* Hf4SnC2As [P-6m2], V_C⁰ center, 32-atom supercell, elemental reference states: PET-MAD-S 1.6 (machine-learned potential) E_f 3.42 eV
* PdAgCu4Sn2 [Pm], Sn_Cu⁰ center (site 1 of 4), 32-atom supercell, elemental reference states: PBEsol E_f 0.65 eV